DFT results

Formula & Case & Theory & Remark & Result \\
\hline
Al(C6H8N3O2)(H2O)3²⁺ (aq) & octahedral, singlet, ligand bound by 1 amine N, 1 carboxyl O and 1 ring N, protonated at ring N; ligand, in any protonation state: L-histidinate & ωB97M-V/SMD//B3LYP-D4 with no outer waters & - & Wiberg bond index between Al and the carboxyl O of the ligand 0.43; Wiberg index of the bond between aluminum and the ligand's endocyclic nitrogen 0.42; Wiberg bond order of the Al–N(amine) bond 0.36; minimum aluminum–water Wiberg bond index 0.35; greatest Al–Ow Wiberg index among the water ligands 0.37 \\
amorphous In-Ga-Zn oxide (In:Ga:Zn = 3:1:2) & O atom (bonded to 2 In, 1 Ga and 1 Zn; 2.75 Å from the defect) at interstitial H (charge +1; as a hydroxyl; nearest metals Ga at 2.7 Å, In at 2.8 Å, In at 2.8 Å, In at 2.8 Å and Zn at 2.9 Å) & HSE06 on r2SCAN geometries & such values missed their lab check; a learned potential made the glass; includes a lasting rearrangement of the glass & C_Q(¹⁷O) 3.30 MHz \\